Computed values

trigonal PtSnS2Se2 (P-3m1, no. 164) / rev-vdW-DF2 / density of states N(E) averaged over approximately E_F ± 0.2 eV: 0.142 states/eV per atom / shear modulus (VRH average): 22.80 GPa / VRH Young's modulus: 58.02 GPa / stiffness matrix element C11: 133.7 GPa / stiffness matrix element C12: 47.15 GPa / stiffness matrix element C13: 27.70 GPa